Computed values

crystal & symmetry & method & result \\
\hline
CuZn3 & Cmcm & r2SCAN & wavelength at the reflectance minimum 660 nm; R$_{min}$ at the reflectivity dip 41 % \\
PbTiSiO$_5$ & C2/c, No. 15 & r2SCAN shifted to the HSE06 gap & index of refraction at 589 nm approximately perpendicular to the bc-plane 2.20; real part of the refractive index for E ∥ b at 589 nm 2.26; RI at 589 nm (5° from the c axis) 2.36 \\
Sn(BF4)F & Cc & r2SCAN+rVV10 shifted to the HSE06 gap & real part of the refractive index for E ∥ b at 589 nm 1.59; index of refraction at 589 nm approximately perpendicular to the bc-plane 1.59; RI at 589 nm (6° from the c axis) 1.62 \\
Rb$_2$U$_2$ZrS$_6$ & C2/m, No. 12 & r2SCAN+rVV10 & plasma frequency ω$_p$ 0.62 eV; Fermi-surface rms average of v$_F$ 2.07 ×10⁵ m/s; electrical resistivity times electron MFP 312 ×10⁻¹⁶ Ω m²; minimum plasma frequency 0.17 eV; ω$_p$,max 0.78 eV; ρ × λ (best axis) 199 ×10⁻¹⁶ Ω m² \\
Cu$_8$GaGe$_2$ & Immm, No. 71 & r2SCAN & volume-normalized absorption cross section of a small nanosphere in water (400–700 nm) 23 μm²/μm³; volume-normalized absorption cross section of a small nanosphere in water (700–1350 nm) 2.6 μm²/μm³ \\
LaPt$_2$SnSi & P4/nmm, No. 129 & r2SCAN & unscreened intraband plasma energy 4.76 eV; unscreened plasma energy (minimum over polarisation directions) 3.58 eV; ħω of the lowest plasmon 14.46 eV; LSPR quality factor −ε′/ε″ (λ = 633 nm) 0.10; solar absorptance of an opaque sample 44 %; T$_{lum}$ (film thickness 10 nm) 31 % \\
GdBi3O4Br4 & P4mm & r2SCAN+rVV10 & spacing between the uppermost valence band and the next one of like spin 0.00 eV \\
MnSi2 & P4/mmm & r2SCAN & real part of the dielectric function at 633 nm 19; ε″(633 nm) 15 \\